Computed values

Formula, Case, Method, Remark, Result
wz-AlN with a cation-site Lu concentration of 50%, "stress-free, one quasi-random Al24Lu24N48 cell, lowest unconstrained path found for polarization reversal in 48 formula units", DFT-LDA, not checked against measurements, switching barrier 37.9 meV per formula unit
"La- and Nb-codoped o-HfO2 (Pca2₁), La at 6.25% and Nb at 6.25% of the cation sublattice", "stress-free, one quasi-random Hf28La2Nb2O64 cell, lowest unconstrained path found for polarization reversal in 32 formula units", DFT (r2SCAN), not checked against measurements, switching barrier 41.0 meV per formula unit
Pca2_1 HfO2:Si with 3.12% Si on the cation sublattice and 1.56% uncompensated O vacancies on the O sublattice, "stress-free, one quasi-random Hf31SiO63 cell, uniform polarization reversal with oxygen crossing the cation planes, through Pbcm", DFT (r2SCAN), not checked against measurements, "switching barrier 186.1 meV per formula unit; energy of the reversed state relative to the start, with the dopants left in place 4.8 meV per formula unit; spontaneous polarization (half the charge switched along c) 74.4 μC/cm²"
Sc-substituted polar orthorhombic Hf0.5Zr0.5O2 with Sc on 6.25% of cation sites and 1.56% of the O sites vacant to compensate it, "(111) film at +1% biaxial strain, one quasi-random Hf15Zr15Sc2O63 cell, uniform polarization reversal through the tetragonal structure", DFT (r2SCAN), not checked against measurements, "switching barrier 44.8 meV per formula unit; energy of the reversed state relative to the start, with the dopants left in place 6.9 meV per formula unit; spontaneous polarization (half the charge switched along c) 46.0 μC/cm²"
Sr-substituted polar orthorhombic HfO2 with Sr on 3.12% of cation sites and 1.56% of the O sites vacant to compensate it, "(001) film at -3% biaxial strain, one quasi-random Hf31SrO63 cell, lowest unconstrained path found for polarization reversal in 32 formula units", DFT-LDA, not checked against measurements; the path passes a structure below both polar states, switching barrier 32.2 meV per formula unit
polar orthorhombic (Pca21) HfO2 with Al on 12.5% of the cation sites and F on 6.25% of the anion sites, "stress-free, one quasi-random Hf28Al4O60F4 cell, lowest unconstrained path found for polarization reversal in 32 formula units", HSE06 on r2SCAN+rVV10 geometries, not checked against measurements; a more distorted form of the stress-free polar phase is lower, switching barrier 30.2 meV per formula unit
wurtzite GaN with Sc on 25% of the cation sites, "(0001) film at +2% biaxial strain, one quasi-random Ga36Sc12N48 cell, uniform polarization reversal through the layered hexagonal structure", DFT (r2SCAN), not checked against measurements, "switching barrier 288.3 meV per formula unit; energy of the reversed state relative to the start, with the dopants left in place 2.5 meV per formula unit"
wurtzite AlN with substitutional Be (4.17% of cations) and substitutional O (4.17% of anions), "stress-free, one quasi-random Al46Be2N46O2 cell, uniform polarization reversal through the layered hexagonal structure", DFT-LDA, not checked against measurements, "switching barrier 193.5 meV per formula unit; energy of the reversed state relative to the start, with the dopants left in place 0.8 meV per formula unit; spontaneous polarization (half the charge switched along c) 135.3 μC/cm²"
wz-Al0.67Sc0.33N with a cation-site B concentration of 8.33%, "(0001) film at -3% biaxial strain, one quasi-random Al28Sc16B4N48 cell, uniform polarization reversal through the layered hexagonal structure", r2SCAN+rVV10, not checked against measurements, "switching barrier 344.9 meV per formula unit; energy of the reversed state relative to the start, with the dopants left in place 16.8 meV per formula unit"
Al-substituted polar orthorhombic ZrO2 with Al on 12.5% of cation sites and 3.12% of the O sites vacant to compensate it, "stress-free, one quasi-random Zr28Al4O62 cell, lowest unconstrained path found for polarization reversal in 32 formula units", DFT (PBEsol), not checked against measurements; the polar phase is strongly distorted, switching barrier 87.1 meV per formula unit
wz-AlN with a cation-site Sc concentration of 50%, "(0001) film at +1% biaxial strain, one quasi-random Al24Sc24N48 cell, uniform polarization reversal through the layered hexagonal structure", r2SCAN+rVV10, not checked against measurements, "switching barrier 40.7 meV per formula unit; energy of the reversed state relative to the start, with the dopants left in place 1.4 meV per formula unit"
polar orthorhombic (Pca21) ZrO2, "(001) film at +1% biaxial strain, uniform polarization reversal through the tetragonal structure", RPA@r2SCAN on r2SCAN+rVV10 geometries, not checked against measurements, switching barrier 48.2 meV per formula unit
wz-AlN with a cation-site Sc concentration of 8.33%, "(0001) film at -2% biaxial strain, one quasi-random Al44Sc4N48 cell, lowest unconstrained path found for polarization reversal in 48 formula units", DFT-LDA, not checked against measurements, switching barrier 89.9 meV per formula unit
"wurtzite AlN with B on 8.33% of the cation sites, with the dopants filling whole columns along c", "stress-free, Al44B4N48 cell, uniform polarization reversal through the layered hexagonal structure", DFT (r2SCAN), not checked against measurements, "switching barrier 328.3 meV per formula unit; energy of the reversed state relative to the start, with the dopants left in place 0.0 meV per formula unit"
wz-GaN with a cation-site Y concentration of 33.3%, "(0001) film at -3% biaxial strain, one quasi-random Ga32Y16N48 cell, uniform polarization reversal through the layered hexagonal structure", DFT-LDA, not checked against measurements, "switching barrier 434.3 meV per formula unit; energy of the reversed state relative to the start, with the dopants left in place 2.5 meV per formula unit"
Ga-substituted polar orthorhombic Hf0.5Zr0.5O2 with Ga on 6.25% of cation sites and 1.56% of the O sites vacant to compensate it, "(001) film at -2% biaxial strain, one quasi-random Hf15Zr15Ga2O63 cell, lowest unconstrained path found for polarization reversal in 32 formula units", HSE06 on r2SCAN+rVV10 geometries, not checked against measurements; the path passes a structure below both polar states, switching barrier 36.1 meV per formula unit